Formula & System & Theory & Remark & O 1s XPS binding energy shift (initial-state approximation) referenced to the mean of all O sites in the defect-free film [eV] & O 1s BE shift (initial state only, same atom, defective minus pristine) [eV] \\
\hline
amorphous InGaZnO4 of low density (4.75 g/cm³) & O atom (bonded to 1 In, 1 Ga and 2 Zn; 2.64 Å from the defect) at an O vacancy holding two H (charge 0; as two H on metals; the missing O was bonded to 2 In, 1 Ga and 1 Zn; nearest metals In at 2.0 Å, Ga at 2.3 Å, In at 2.5 Å, Zn at 2.5 Å and Zn at 3.4 Å) & r²SCAN & not checked against measurements; a learned potential made the glass; with the core hole its sign may differ & 0.55 & 0.25 \\